Computed values

Q: What does r2SCAN+rVV10 give for InTaOI4 [C2]?
A: The computed minimum vertical gap between the valence and conduction bands is 0.65 eV and the computed SOC-corrected band gap is 0.23 eV.

Task: estimate the r2SCAN meta-GGA result for Ti3VC2As2 [P3m1].
Answer: K0 189 GPa